Calculations on a neutral Ti-on-Ge antisite (next to 4 Hf, 2 Si and 3 Ti) in HfTiSiGe in P1 (32-atom cell, from the pure elements) with SevenNet-l3i5 (machine-learned potential) yield an E_form of 1.69 eV.